First-principles data

At the r2SCAN+rVV10 level, the reaction S-H* + MoO2Cl2 → S-MoO2Cl* + HCl (first ligand exchange) on zinc-blende ZnS(110), with one H2S for each top Zn, a third of them split into SH and H (1.22 nm² surface cell) (remark: the reference surface relaxed to a lower form) shows a Bader charge of the reacting S atom at the transition state of -0.79 e, a Bader charge of the reacting H atom at the transition state of 0.33 e, a Bader charge of the reacting Mo atom at the transition state of 2.39 e and a Bader charge of the reacting Cl atom at the transition state of -0.55 e.